| compound | symmetry | method | theoretical bandgap [eV] |
|---|---|---|---|
| Ni2Se3 | Cmcm | B3PW91 | 1.7 |
| Ti3NO2 | P-3m1 | HSE06 hybrid DFT | 0.0 |